Simulation summary

r2SCANh gives mercury on the aluminum site (site 2 of 2) in rhombohedral Al₂GaN₅Sc₂ [R3m] (1-in-8 replacement) a calculated widest gap near the Fermi level of 1.280 eV, a calculated gap between filled and empty levels of 0.000 eV, a net spin moment of the cell of 1 μB and a largest spin moment on one atom of 0.126 μB.
HISS gives a neutral fluorine interstitial in rhombohedral F₆NiRh [R3̄] (periodic cell with 32 atoms) (remark: doubtful) a calculated widest gap near the Fermi level of 2.985 eV.
HSE06 predicts that As substituting for Se in NaHSe [Ama2] (1 in 16) has a calculated widest gap near the Fermi level of 1.612 eV, a calculated gap between filled and empty levels of 1.612 eV and a net spin moment of the cell of 1 μB.
HISS gives P substituting for S (site 2 of 2) in a sheet of Sn3S5Se (1 in 20) (remark: doubtful: differences from other cells or methods may come from unequal k-meshes, smearings or other settings) a calculated widest gap near the Fermi level of 1.366 eV and a calculated gap between filled and empty levels of 0.650 eV.
optB88-vdW predicts that cubic IrPTe [P2₁3] has a calculated widest gap near the Fermi level of 1.105 eV and a calculated gap between filled and empty levels of 1.105 eV.
PBEsol predicts that Na2HSI [P-1] (remark: doubtful: it relaxed to a cell whose proportions differ from the given one's by over 8%) has a calculated widest gap near the Fermi level of 3.390 eV and a calculated gap between filled and empty levels of 3.390 eV.
HSE06 predicts that Li substituting for Mg (site 1 of 2) in MgBiO3 [R3] (1 in 8) has a calculated widest gap near the Fermi level of 1.495 eV, a calculated gap between filled and empty levels of 0.000 eV, a net spin moment of the cell of 1 μB and a largest spin moment on one atom of 0.079 μB.
GW (G0W0 from PBEsol) gives a neutral Tl-on-K antisite (site 1 of 2) in K2TlAsCl6 [R3] (30-atom cell) a calculated widest gap near the Fermi level of 3.469 eV and a calculated gap between filled and empty levels of 3.469 eV.
r2SCAN predicts that monoclinic Li₈O₁₆Se₃Te [P2] has a calculated widest gap near the Fermi level of 2.812 eV and a calculated gap between filled and empty levels of 2.812 eV.
HSE06 predicts that sulfur on the oxygen site (site 6 of 6) in triclinic HfO₆Pb₂Ti [P1̄] (1-in-24 replacement) has a calculated widest gap near the Fermi level of 3.590 eV and a calculated gap between filled and empty levels of 3.590 eV.
r2SCANh gives Se substituting for I in Sr2ZnO2I2 [C2/m] (1 in 12) a calculated widest gap near the Fermi level of 3.097 eV, a calculated gap between filled and empty levels of 1.147 eV, a net spin moment of the cell of 1 μB and a largest spin moment on one atom of 0.558 μB.
HSE06+D3(BJ) predicts that a neutral Sn vacancy in MgSnZn2O4 [Pmm2] (32-atom cell) has a calculated widest gap near the Fermi level of 0.497 eV, a calculated gap between filled and empty levels of 0.345 eV and a largest spin moment on one atom of 0.337 μB.
HSE06 predicts that orthorhombic Hf₂O₈TiV [Pmmm] (remark: doubtful) has a calculated widest gap near the Fermi level of 2.477 eV.
HSE06 predicts that copper on the magnesium site in rhombohedral GeLa₂MgO₆ [R3̄] (1-in-4 replacement) (remark: doubtful) has a calculated widest gap near the Fermi level of 3.079 eV.
HSE06 predicts that a 2D sheet of MnMoO₆Te has a calculated widest gap near the Fermi level of 3.396 eV, a calculated gap between filled and empty levels of 3.396 eV and a largest spin moment on one atom of 4.425 μB.
HSE06 gives Zn substituting for Li in LiFeTi2O6 [R3] (1 in 4) (remark: not the ground state) a calculated widest gap near the Fermi level of 2.864 eV, a calculated gap between filled and empty levels of 0.000 eV, a net spin moment of the cell of 19 μB and a largest spin moment on one atom of 4.218 μB.
PBEsol gives tantalum on the tungsten site in monoclinic Mg₃O₆W [P2₁/c] (1-in-4 replacement) (remark: doubtful: the moment doesn't fit the electron count, so bands are partly filled on this k-mesh) a calculated widest gap near the Fermi level of 3.159 eV and a calculated gap between filled and empty levels of 0.000 eV.
HSE06 gives triclinic As₃Ga₂In₂P [P1] a calculated widest gap near the Fermi level of 0.961 eV and a calculated gap between filled and empty levels of 0.961 eV.
HSE12 gives a sheet of WMoS3Se a calculated widest gap near the Fermi level of 2.534 eV and a calculated gap between filled and empty levels of 2.534 eV.
PBEsol predicts that tetragonal GaInMgTe₄ [I4̄] has a calculated widest gap near the Fermi level of 1.212 eV and a calculated gap between filled and empty levels of 1.212 eV.
r2SCAN gives a neutral arsenic antisite on the aluminum site (site 2 of 5) in monoclinic Al₅As₆In₂Sb [Cm] (periodic cell with 42 atoms) a calculated widest gap near the Fermi level of 0.822 eV and a calculated gap between filled and empty levels of 0.822 eV.
PBEsol gives a neutral Rb vacancy in Rb2TeN2 [C2/c] (30-atom cell) a calculated widest gap near the Fermi level of 1.605 eV and a calculated gap between filled and empty levels of 0.000 eV.
r2SCAN+rVV10 predicts that antimony on the germanium site (site 8 of 8) in triclinic ordered Sn₀.₂₅Si₀.₂₅Ge₀.₅ [P1] (1-in-16 replacement) has a calculated widest gap near the Fermi level of 0.229 eV and a calculated gap between filled and empty levels of 0.000 eV.
HSE06 gives orthorhombic AsMgPSi [I2₁2₁2₁] a calculated widest gap near the Fermi level of 1.911 eV and a calculated gap between filled and empty levels of 1.911 eV.
evGW0@PBEsol gives hexagonal ordered Ge₁.₅Si₁.₅N₄ [P6̄] a calculated widest gap near the Fermi level of 5.184 eV and a calculated gap between filled and empty levels of 5.184 eV.
HSE06 gives nitrogen on the oxygen site (next to 2 Ge and 1 Pd) in a sheet of GeO₆Pd₂ (1-in-30 replacement) a calculated widest gap near the Fermi level of 3.051 eV, a calculated gap between filled and empty levels of 3.051 eV, a net spin moment of the cell of 1 μB and a largest spin moment on one atom of 0.693 μB.
HSE06 predicts that Ge substituting for P in SrRuP2O8 [C2/m] (1 in 6) (remark: doubtful) has a calculated widest gap near the Fermi level of 0.774 eV.
HSE06 predicts that tellurium on the bromine site (site 2 of 2) in monoclinic Br₂CaH₂O₂Pb [Cm] (1-in-8 replacement) has a calculated widest gap near the Fermi level of 2.212 eV, a calculated gap between filled and empty levels of 0.040 eV, a net spin moment of the cell of 1 μB and a largest spin moment on one atom of 0.543 μB.
optB86b-vdW predicts that ferroelectric LiTaO3 [R3c] has a calculated widest gap near the Fermi level of 3.850 eV and a calculated gap between filled and empty levels of 3.850 eV. In experiments on it, the band gap is 4.6 eV.
HSE06 gives a neutral sulfur vacancy (site 3 of 3) in hexagonal AlCrLa₃S₇ [P6₃] (periodic cell with 24 atoms) a calculated widest gap near the Fermi level of 1.563 eV, a calculated gap between filled and empty levels of 1.563 eV, a net spin moment of the cell of 8 μB and a largest spin moment on one atom of 3.633 μB.
HISS gives rhombohedral AcO₃Sc [R3̄c] a calculated widest gap near the Fermi level of 6.640 eV and a calculated gap between filled and empty levels of 6.640 eV.
HSE06 gives oxygen on the fluorine site (2-fold site) in tetragonal CrF₅Rb₂ [P4/mmm] (1-in-20 replacement) (remark: doubtful) a calculated widest gap near the Fermi level of 2.817 eV.